First-principles data

| Crystal | Space group | Case | Functional | Remark | Result |
|---|---|---|---|---|---|
| Ag3CuTi4Zr4 | Cm | - | r2SCAN | - | N(E) within ~0.4 eV of EF 0.760 states/eV per atom |
| CuRb2BrCl2I | Amm2 | - | PBEsol | not the ground state; doubtful: two programs disagree under PBEsol | total magnetic moment per atom 0.14 μ_B/atom |
| Cu2SO3 | P2_1/c | +0.8% biaxial strain in the (010) plane | r2SCAN | - | a 4.275 Å; unit cell dimension b 7.228 Å; c-axis length 9.554 Å; density ρ 4.979 g/cm3; mean nearest-neighbor separation 1.707 Å; shortest bond length from S to its first coordination sphere 1.520 Å |
| PtBa | P6_3/mmc | - | PET-OMat-S (machine-learned potential) | - | G_VRH 10.56 GPa; E_VRH 29.27 GPa; single-crystal elastic constant C11 60.51 GPa; single-crystal elastic constant C12 31.64 GPa; single-crystal elastic constant C13 32.96 GPa; single-crystal elastic constant C33 68.69 GPa |
| AgPbTeF | P4/nmm | - | PBEsol | - | static εr 62.6 |
| Au3Ta | I4/mmm | - | PBEsol | - | cell volume per atom 16.9 Å^3/atom |
| IrSr6O | P-31m | +0.8% uniaxial strain along [0001] | r2SCAN+SOC | - | N(E) within ~0.2 eV of EF 0.643 states/eV per atom; strain-induced change in total energy 0.523 meV atom⁻¹; σ (uniaxial, tension positive) 0.473 GPa |
| Au3Cu3Pt2 | Pm | Pm order with 33% unlike pairs | TM | doubtful: it includes the strain energy of another functional's geometry | ΔE relative to the P2/m ordered structure (67% unlike pairs) 45.53 meV atom⁻¹ |
| Ca8CoNi3 | Pm | - | PET-OMat-S (machine-learned potential) | - | cell volume per atom 28.8 Å^3/atom |
| SnMgPb2S4 | Pmm2 | - | PBEsol | - | cell volume per atom 23.2 Å^3/atom |
| AuHf5 | C2/m | - | PBEsol | - | N(E) within ~0.2 eV of EF 1.121 states/eV per atom |
| Zn5BeSe2Te4 | P3m1 | - | r2SCAN | - | cell volume per atom 25.6 Å^3/atom |
| SnPb4S3Se2 | I4/mmm | at 2 GPa | r2SCAN | - | a 4.221 Å; c-axis length 29.79 Å; density ρ 7.519 g/cm3; mean nearest-neighbor separation 2.937 Å; shortest bond length from Pb to its first coordination sphere 2.917 Å; longest center-to-vertex distance in the Pb coordination polyhedron 3.069 Å |
| Ni2Fe2CoMn | P2/m | - | PBEsol | - | G_VRH 119.9 GPa; E_VRH 305.6 GPa; maximum local spin moment 2.248 μ_B; isotropic Poisson ratio (VRH) 0.275; longitudinal sound speed in the polycrystalline material 6.527 km/s; polycrystalline transverse sound velocity 3.638 km/s |
| Al5Cu6Ta | Cmmm | +2.4% biaxial strain in the (001) plane | optB86b-vdW | - | N(E) within ~0.4 eV of EF 0.410 states/eV per atom |
| Sn3Mg4GeAs8 | P1 | - | HSE06 | - | computed energy band gap 1.38 eV |